## restructured bare β-Ga₂O₃(010) surface, recoil ejection of Ga from the surface, Ga bonded to 4 O atoms of the slab and 0.29 Å lower than the highest atom, initial velocity along the outward normal, 1.37 nm² supercell, T = 0 K
PBEsol on r2SCAN geometries results
remark: not checked against measurements
vertical dissociation energy for removing a neutral gallium atom at fixed geometry: 11.76 eV

## GaN(10-10) with one F on each top Ga and one H on each top N, recoil ejection of NH from the surface, entire NH fragment knocked perpendicularly away from the surface, initially held by 3 N–Ga bonds with its N atom 1.60 Å lower than the highest atom, lateral cell area 0.99 nm², 0 K
RPBE on r2SCAN geometries results
remark: not checked against measurements
single-point removal energy of neutral NH with no geometry optimization: 5.87 eV

## bare InAs(110), recoil ejection of As from the surface, kick along the outward normal to the As atom, which has 3 As-In bonds to the surface and is outermost, 1.57 nm² cell at 0 K
r2SCAN+rVV10 on r2SCAN geometries results
remark: not checked against measurements
vertical dissociation energy for removing a neutral arsenic atom at fixed geometry: 5.21 eV

## fluorinated monoclinic HfO2(001), with 7.6 bridging F per nm², then modified (added HF: 0.9 per nm²), recoil ejection of HfF3 from the surface, collective kick of the HfF₃ unit (shared ligands in) along the surface normal, outward, 4 Hf–O and 2 F–Hf bonds to the surface, Hf at −1.74 Å relative to the highest atom, 1.06 nm² cell, 0 K
RPBE on r2SCAN geometries results
remark: not checked against measurements
single-point removal energy of neutral HfF₃ with no geometry optimization: 10.99 eV

## a-Al₂O₃ with OH (reconstructed) + 5.4 HF nm⁻², recoil ejection of AlF2 from the surface, collective outward surface-normal kick of AlF₂, 2 Al-O and 1 Al-F substrate bonds, Al 1.29 Å below the highest atom, 1.11 nm² cell, 0 K
HSE06 on r2SCAN geometries results
remark: not checked against measurements; a learned potential made the glass
single-point removal energy of neutral AlF₂ with no geometry optimization: 9.67 eV

## initially clean Al(100) with 3.1 F atoms added per nm², recoil ejection of F from the surface, F recoil perpendicular to and away from the surface, outermost site, 1 F–Al surface bond, cell area 1.27 nm², 0 K
RPBE on r2SCAN geometries results
remark: the same calculation in r2SCAN missed its lab check on differences between elements' cohesive energies
vertical dissociation energy for removing a neutral fluorine atom at fixed geometry: 6.73 eV

## NH₂,H-passivated AlN(10-10) (1 NH₂ per outermost Al, 1 H per outermost N), recoil ejection of NH from the surface, entire NH fragment knocked perpendicularly away from the surface, initially held by 3 N–Al bonds with its N atom 2.61 Å lower than the highest atom, lateral cell area 0.93 nm², 0 K
HSE06 on r2SCAN geometries results
remark: not checked against measurements
single-point removal energy of neutral NH with no geometry optimization: 7.70 eV

## Ge(100)-(2×1) with one SH and one H on each dimer, all SH on the same side of the dimer row, recoil ejection of H from the surface, H atom 0.89 Å below the topmost atom, with 1 H-Ge bond to the surface, recoil along the outward surface normal, 1.28 nm² cell, 0 K
r²SCAN results
remark: this method missed its lab check on differences between elements' cohesive energies
vertical dissociation energy for removing a neutral hydrogen atom at fixed geometry: 3.16 eV

## a-SiO₂ with OH (reconstructed) + 4.1 HCl nm⁻², recoil ejection of SiCl2 from the surface, entire SiCl₂ fragment knocked perpendicularly away from the surface, initially held by 2 Si–O bonds with its Si atom 2.29 Å lower than the highest atom, lateral cell area 1.45 nm², 0 K
PBEsol on r2SCAN geometries results
remark: not checked against measurements; a learned potential made the glass
single-point removal energy of neutral SiCl₂ with no geometry optimization: 10.25 eV

## initially clean Cu(110) with 1.4 S atoms added per nm², recoil ejection of S from the surface, PKA: outermost S with 5 S–Cu bonds to the surface, direction: outward normal, cell: 0.72 nm², temperature: 0 K
PBEsol on r2SCAN geometries results
remark: the same calculation in r2SCAN missed its lab check on differences between elements' cohesive energies
vertical dissociation energy for removing a neutral sulfur atom at fixed geometry: 5.65 eV

## substrate-free single-layer h-BN, recoil ejection of B from the surface, PKA: outermost B with 3 B–N bonds to the surface, direction: outward normal, cell: 4.06 nm², temperature: 0 K
RPBE on r2SCAN geometries results
remark: not checked against measurements
vertical dissociation energy for removing a neutral boron atom at fixed geometry: 15.95 eV

## initially clean Mo(110) with 7.2 N atoms added per nm², recoil ejection of N from the surface, PKA: outermost N with 3 N–Mo bonds to the surface, direction: outward normal, cell: 0.84 nm², temperature: 0 K
r²SCAN results
remark: this method missed its lab check on differences between elements' cohesive energies
vertical dissociation energy for removing a neutral nitrogen atom at fixed geometry: 6.38 eV

## Ru(0001), with a quarter layer of O in hcp hollows (2×2), recoil ejection of Ru from the surface, kick along the outward normal to Ru, 10 Ru-Ru and 1 Ru-O bonds to the surface, 1.14 Å below the highest atom, 1.01 nm² cell at 0 K
RPBE on r2SCAN geometries results
remark: the same calculation in r2SCAN missed its lab check on differences between elements' cohesive energies
vertical dissociation energy for removing a neutral ruthenium atom at fixed geometry: 7.79 eV

## Si(111) with an on-top H monolayer (one per top Si) in which I replaces H at an areal density of 7.8 nm⁻², recoil ejection of I from the surface, I recoil perpendicular to and away from the surface, outermost site, 1 I–Si surface bond, cell area 1.15 nm², 0 K
HSE06 on r2SCAN geometries results
remark: the same calculation in r2SCAN missed its lab check on differences between elements' cohesive energies
vertical dissociation energy for removing a neutral iodine atom at fixed geometry: 2.35 eV

## initially bare amorphous InGaZnO4, then modified (added HBr: 3.4 per nm²), recoil ejection of Br from the surface, kick along the outward normal to the Br atom, which has 1 Br-In bond to the surface and is outermost, 1.16 nm² cell at 0 K
r²SCAN results
remark: not checked against measurements; a learned potential made the glass
vertical dissociation energy for removing a neutral bromine atom at fixed geometry: 3.78 eV

## clean (211) surface of tungsten, recoil ejection of W from the surface, 0 K, 0.98 nm² cell, outermost W kicked outward along the normal, 8 W-W bonds to the surface
r²SCAN results
remark: this method missed its lab check on differences between elements' cohesive energies; the free atom's calculated spin isn't the real one's
vertical dissociation energy for removing a neutral tungsten atom at fixed geometry: 9.61 eV

## TiN(100) slab, bare before N was replaced by 2 O at 8.4 per nm², recoil ejection of O from the surface, O bonded to 3 Ti atoms of the slab and 0.21 Å lower than the highest atom, initial velocity along the outward normal, 0.71 nm² supercell, T = 0 K
PBEsol on r2SCAN geometries results
remark: not checked against measurements
vertical dissociation energy for removing a neutral oxygen atom at fixed geometry: 9.60 eV

## initially bare diamond(100), with symmetric dimers (2×1), then modified (added F: 15.8 per nm²), recoil ejection of F from the surface, F recoil perpendicular to and away from the surface, outermost site, 1 F–C surface bond, cell area 1.01 nm², 0 K
r²SCAN results
remark: this method missed its lab check on differences between elements' cohesive energies
vertical dissociation energy for removing a neutral fluorine atom at fixed geometry: 4.73 eV

## β-Si₃N₄(0001) with 6.0 Cl per nm² and 6.0 NH per nm², recoil ejection of N from the surface, N bonded to 3 Si atoms of the slab and 1.73 Å lower than the highest atom, initial velocity along the outward normal, 1.50 nm² supercell, T = 0 K
r²SCAN results
remark: not checked against measurements
vertical dissociation energy for removing a neutral nitrogen atom at fixed geometry: 10.95 eV

## OH,H-passivated GaAs(110) (1 OH per outermost Ga, 1 H per outermost As), recoil ejection of H from the surface, H recoil perpendicular to and away from the surface, outermost site, 1 H–O surface bond, cell area 1.35 nm², 0 K
RPBE on r2SCAN geometries results
remark: not checked against measurements
vertical dissociation energy for removing a neutral hydrogen atom at fixed geometry: 4.89 eV